Computed values

crystal, symmetry, theory, magnitude of the valence-band spin splitting [meV], spin-splitting coefficient αVB [eV Å], SOC-induced conduction-band spin splitting [meV], k-linear conduction-band spin-splitting coefficient [eV Å]
PbSe, P6_3mc, r2SCAN+SOC, 270, 1.4, 7, 0.45
Na2Pb2O3, C2/m, r2SCAN+SOC, 0.00, 0.00, 0.00, 0.00
BaAl2Te4, P4/nbm, r2SCAN+SOC, 0.00, 0.00, 0.00, 0.00
C7H8O3, P-1, r2SCAN+SOC, 0.00, 0.00, 0.00, 0.00